La2OSe2 in Cmc21, #36 was studied in r2SCAN+rVV10, where its mean electron mass equals 0.66 electron masses.